CuNiTe<sub>2</sub> (P-3m1, trigonal); r2SCAN; calculated density 8.08 g/cc; energy of cohesion 3.34 eV/atom; Fermi-level density of states 0.564 per eV per atom
ordered Sr<sub>0.25</sub>Ca<sub>0.75</sub>AlSi (P-6m2, hexagonal); anisotropic Eliashberg theory in PBEsol; anisotropic Eliashberg T<sub>c</sub> 9.0 K
Nb<sub>3</sub>CN (Fddd, orthorhombic); r²SCAN, with independent particles; imaginary refractive index k of the film at 193 nm 2.03; Re(ñ) of the film at 193 nm 1.99
Lu<sub>2</sub>Be<sub>2</sub>CoAlO<sub>8</sub> (P2<sub>1</sub>/c, monoclinic); r2SCAN; magnetic moment 0.0 Bohr magnetons per atom
Cd3Ni2InO6 (C2/m); r2SCAN; plasma energy (minimum over polarisation directions) 2.47 eV; second-highest principal plasma energy divided by the highest 0.93; integrated solar absorptance A<sub>sol</sub> of an optically flat surface 75 %; luminous transmittance in daylight (200 nm film) 33 %; localised surface plasmon Q factor (−ε<sub>1</sub>/ε<sub>2</sub>) for 555 nm light 0.00; R at 555 nm 8 %
BaHf<sub>2</sub>N<sub>3</sub> (P-3m1, trigonal); r2SCAN; width of the photon-energy interval showing hyperbolic behaviour 0.00 eV; CIE 1976 a,b chroma 24; lightness L* 38; CIELAB red–green component 12; b* -21; plasma energy (minimum over polarisation directions) 2.24 eV
HgBe<sub>4</sub>Te<sub>5</sub> (I-4m2, tetragonal); r²SCAN+rVV10; ΔE<sub>f</sub> -0.4 eV/atom
Ag<sub>3</sub>In<sub>4</sub>AsS<sub>6</sub> (R3, rhombohedral); r2SCAN; mean atomic volume 25 A^3/atom
Y<sub>2</sub>SbTe<sub>3</sub> (P-4m2, tetragonal); r²SCAN+rVV10; magnetic moment 0.0 Bohr magnetons per atom
LiZn4InN4 (C2); HSE06; mean atomic volume 12 A^3/atom
ScCrS3 (P6322); r2SCAN; largest local moment 2.60 μB; spontaneous magnetization 0.00 T; E(lowest non-FM order) − E(FM) -105 meV per magnetic atom
Rb2ZnAlAs2I (I-4m2); r²SCANh; theoretical minimum direct band gap 1.36 eV; calculated density 4.38 g/cc; E<sub>hull</sub> (compound itself excluded from the hull) 1 meV/atom
alpha-SnSe (Pnma, orthorhombic), carriers: electrons; HSE06 with spin-orbit coupling where it matters, at 300 K; electron density-of-states effective mass (HSE06) 0.26 m_e
YSc<sub>2</sub>O<sub>4</sub> (Cmcm, orthorhombic); PBEsol; bulk elastic modulus 184 GPa
CsLiBe2I3Cl3 (P1); r²SCAN+rVV10; theoretical VBM–CBM gap 5.1 eV
InBr (Cmcm); r2SCAN; bulk elastic modulus 16 GPa
LaAgTi<sub>2</sub>O<sub>6</sub> (R32, rhombohedral); G0W0 with the Bethe-Salpeter equation (from r²SCAN) (remark: estimated for the indirect exciton, with the direct one at 3.08 eV); theoretical G0W0+BSE optical gap 2.93 eV
ordered Hg<sub>0.5</sub>Zn<sub>0.5</sub>S (I-42d, tetragonal); r²SCAN+rVV10; bulk elastic modulus 71 GPa
ScMo<sub>6</sub>As<sub>2</sub>Se<sub>6</sub> (R-3, rhombohedral); r2SCAN; magnetic moment 0.0 Bohr magnetons per atom
CdAl<sub>2</sub>SnSb<sub>4</sub> (I-4, tetragonal); Meep, on r²SCAN+rVV10 with the gap of HSE06; WGP extinction ratio at 365 nm 46.1 dB; WGP transmittance at 365 nm 57 %
CuBe<sub>3</sub>BS<sub>5</sub> (C222<sub>1</sub>, orthorhombic); HSE06; theoretical VBM–CBM gap 3.3 eV
Sr3CaHf4O12 (Pm); HSE06; magnetic moment 0.0 Bohr magnetons per atom
Mg2ZnN2 (P63/mmc); r2SCAN; bulk elastic modulus 130 GPa
SrAg<sub>2</sub>SiSe<sub>4</sub> (I-42m, tetragonal); r2SCAN; ΔE<sub>f</sub> -0.9 eV/atom
Y<sub>4</sub>Ga<sub>2</sub>O<sub>9</sub> (P2<sub>1</sub>/c, monoclinic); r2SCAN; phonon mean free path at 50% cumulative lattice thermal conductivity at 300 K (BTE, r2SCAN) 37.4 nm; τ<sub>4ph</sub>⁻¹/τ<sub>tot</sub>⁻¹ for heat-carrying modes (r2SCAN-BTE, T = 300 K) 16.0 %; κ<sub>lat</sub>/α<sub>linear</sub> (r2SCAN, 300 K) 0.34 MW/m
MnInAsO6 (P312); r²SCAN+U; modulus of rigidity 98 GPa; Young's modulus 251 GPa
HgZn<sub>2</sub>Se<sub>3</sub> (Cmc2<sub>1</sub>, orthorhombic), bands: hse06, direction: fastest, kelvin: 300, field: 100, length: 50; ensemble Monte Carlo (on r²SCAN's valleys corrected by HSE06); average electron transit velocity for the first 50 nm traveled in a 100 kV/cm field 3.99 10⁷ cm/s; Monte Carlo electron mobility along the field 1100 cm2/V·s
ordered KCuSe<sub>0.5</sub>S<sub>0.5</sub> (P-6m2, hexagonal), start: HSE06; GW (G₀W₀@HSE06); theoretical VBM–CBM gap 1.7 eV
α-Al<sub>2</sub>O<sub>3</sub>, temperature: 300; Boltzmann equation in the hybrid HSE06; average κ<sub>L</sub> at 300 K (HSE06, BTE) 35.72 W m-1 K-1; HSE06-BTE phonon thermal conductivity at 300 K, minimised over all directions 34.53 W m-1 K-1; lattice thermal conductivity anisotropy ratio κ<sub>max</sub>/κ<sub>min</sub> at 300 K (BTE, HSE06) 1.10; mean ratio of phonon linewidth to phonon frequency at 300 K from the Boltzmann equation with HSE06 force constants 0.70 %; HSE06 BTE fraction of phonon thermal conductivity arising from intermode tunneling at 300 K 2.00 %; vs observed: thermal conductivity = 29 W/(m K) (density 3800 kg/m3)
CsAgSe(001) slab (P4/nmm, tetragonal); r²SCAN+rVV10; ionization potential 1.8 eV
Ba2BiHgO6 (I4/m); r2SCAN; calculated density 8.18 g/cc; energy of cohesion 4.05 eV/atom; Fermi-level density of states 0.317 per eV per atom
α′-Ga<sub>2</sub>S<sub>3</sub> (Cc, monoclinic), temperature: 300, bands: hse06, carriers: electrons, doping: 19; AMSET (r²SCAN's bands fitted to HSE06's, with spin-orbit coupling); AMSET-calculated electron mobility μ<sub>e</sub> at 300 K 96 cm2/V·s; μ<sub>e</sub> (AMSET, 300 K, second-best axis) 83 cm2/V·s; relative contribution of polar optical phonons to electron scattering in the pure crystal at 300 K 96 %; electron POP scattering rate at 300 K (undoped crystal) 61.0 per ps; electron mobility at n = 10¹⁹ cm⁻³ and 300 K (AMSET) 122 cm2/V·s; electron conductivity σ<sub>n</sub> at 300 K (10¹⁹ electrons/cm³, AMSET) 196 S/cm; vs observed: Ga2S3 (β, P63mc): electron mobility = 30 cm²/(V s) (300 K, n-type)